We ran r²SCAN on Ti₄Au₄C₃ (R-3m, No. 166) and found that its average volume per atom is 13.6 Å³/atom.

We ran r²SCAN on Hf2Pt3In2 (I4/mmm) and found that its average volume per atom is 19.5 Å³/atom.